Simulation summary

Compound	Symmetry	System	Method	Remark	Result
SnGeZrF$_{8}$	Cm	-	HSE06	-	calculated band gap 5.38 eV
MgAgF$_{4}$	P2$_{1}$/c	(001) surface, 5.4 Å thick layer	r2SCAN+SOC	doubtful: it includes the strain energy of another functional's geometry	E$_{surf}$ 0.56 J/m2
CaMg$_{8}$Pd$_{4}$	C2/m	-	PBEsol	-	DOS near E$_{F}$ (about ±0.4 eV) 0.416 states/eV per atom
SnTiNb$_{2}$S$_{8}$	C2	-	rVV10	-	cell volume per atom 21.4 Å^3/atom
Cr$_{4}$VTe$_{8}$	P$\bar{3}$m1	As atom occupying a Te lattice site (4-fold site), 1 out of 16	r²SCAN	doubtful: it includes the strain energy of another functional's geometry	energy of substitution 0.92 eV
kusachiite (Bi$_{2}$CuO$_{4}$)	-	Ni atom occupying a Bi lattice site, 1 out of 8	WC	not the ground state	DOS near E$_{F}$ (about ±0.4 eV) 0.326 states/eV per atom; spin polarization ratio near the Fermi energy -8.97 %; net μ$_{spin}$ per cell 0.990 μB; maximum local spin moment 1.413 μB
V5Al3	I4/mmm	(100) surface, 9.1 Å film	PBEsol	-	DOS near E$_{F}$ (about ±0.2 eV) 0.895 states/eV per atom
CoCuAl$_{2}$	Fm$\bar{3}$m	(110) surface, 10.2 Å thick layer	LDA	doubtful: it includes the strain energy of another functional's geometry	E$_{surf}$ 1.75 J/m2
Pd2GeO6	C2/m	-	rVV10	-	cell volume per atom 11.7 Å^3/atom
In$_{3}$AlP$_{3}$As	Pmm2	neutral vacancy on the As sublattice, 32 atoms per supercell	HSE06	doubtful: the moment doesn't fit the electron count, so bands are partly filled on this k-mesh	calculated width of the largest electronic gap close to E$_{F}$ 0.532 eV; calculated electronic gap between occupied and empty levels 0.000 eV; net μ$_{spin}$ per cell 0.756 μB; maximum local spin moment 0.069 μB
BaCu$_{2}$P$_{2}$	P4/nmm	neutral H at an interstitial site, 30-atom cell, chemical potentials of the pure elements	HSE06	doubtful: it includes the strain energy of another functional's geometry	E$_{f}$ 0.00 eV
Au$_{3}$In$_{3}$Sb	R$\bar{3}$	Pb atom occupying an In lattice site, 1 out of 12	PBEsol	-	DOS near E$_{F}$ (about ±0.4 eV) 0.371 states/eV per atom
SrHfO3	Cmcm	Ru substituting for Sr (4-fold site), 1 in 8	r²SCAN	-	net μ$_{spin}$ per cell 4 μB; maximum local spin moment 2.810 μB
RhPCl2	-	Te substituting for P in a sheet, 1 in 9	HSE03	doubtful	ionization potential 6.07 eV
NbW	Amm2	(110) surface, 8.3 Å film	HSE06	doubtful: it includes the strain energy of another functional's geometry	E$_{surf}$ 3.32 J/m2
Pt$_{2}$Cu$_{4}$Al$_{9}$	R3	-	WC	-	DOS near E$_{F}$ (about ±0.4 eV) 0.233 states/eV per atom
TiV$_{5}$Mn$_{4}$	P4/mmm	-	HSEsol	-	DOS near E$_{F}$ (about ±0.2 eV) 0.360 states/eV per atom
ordered Sn$_{0.5}$Ge$_{0.5}$Te	C2	Tl atom occupying a Sn lattice site (site 2 of 3), 1 out of 9	HSE06	doubtful: it includes the strain energy of another functional's geometry	energy of substitution 0.07 eV
PdZnIn$_{4}$	P4/mmm	(101) surface, 14.8 Å thick layer	PBEsol	-	DOS near E$_{F}$ (about ±0.2 eV) 0.421 states/eV per atom
Cs2OsO2F4	C2/m	-	SevenNet-0 (machine-learned potential)	-	lowest q = 0 optical phonon frequency ν$_{opt}$ (minus sign if imaginary) 41.20 cm⁻¹
WTi$_{2}$VC$_{4}$	C2/m	(010) surface, 6.0 Å thick layer	HSEsol	-	calculated band gap 0.00 eV
Ce$_{4}$CuPt$_{3}$In$_{2}$	Amm2	-	HSE06	doubtful: the average over energy may be far from the value at the Fermi level itself, and can even change the other way	DOS near E$_{F}$ (about ±0.4 eV) 1.075 states/eV per atom
Mn2Rh3Ge	P-3m1	(11-20) surface, 4.2 Å film	PBEsol	-	E$_{surf}$ 2.00 J/m2
Pt2Cu3	C2/m	Zn substituting for Pt, 1 in 12	PBEsol	-	energy of substitution -0.64 eV